Simulation summary

With EAM (force field), we obtain for MgZrCu [P4/nmm] (remark: doubtful: it relaxed to a cell whose proportions differ from the given one's by over 8%) a lowest q = 0 optical phonon frequency ν_opt (minus sign if imaginary) of 95.45 1/cm.